| Compound | Symmetry | Functional | Volume [Å³/atom] |
|---|---|---|---|
| CdV2O2F8 | P-1 | r2SCAN+rVV10 | 12.5 |
| Rb3KTl4Cl8 | R-3m | r2SCAN+rVV10 | 33.1 |